crystal; space group; system; functional; total magnetic moment per atom [μB per atom]
Y2CoMnO6; R-3, no. 148; -; WC; 0.4
ScHfIrCo; F-43m, no. 216; +2% biaxial strain in the (110) plane, other dimensions held; MS-PBEl; 0.3